Calculated properties

Crystal	Space group	Case	Theory	Result
tetragonal ordered Hg₀.₂₅Zn₀.₇₅S	P4̄m2	(001) biaxial strain, ε∥ = +2.4%, ε⊥ = 0	PBEsol	mean nearest-neighbour distance 2.389 angstrom; minimum distance from S to its nearest neighbors 2.361 angstrom; longest S–neighbour distance in the first coordination sphere 2.557 angstrom
rhombohedral ordered AlP₀.₆Sb₀.₄	R3m	-	PBE+D3(BJ)	harmonic mean of the directional hole effective masses 0.247 m0